Simulation summary

La2Rh3Cu (10-11) surface (R-3m)
functional: RPA, on RPBE's structures
ΔE_ads of CO at the RPA level: -2.06 eV

BiAsO4 (I41/a)
functional: HSE06
calculated bandgap energy: 4.38 eV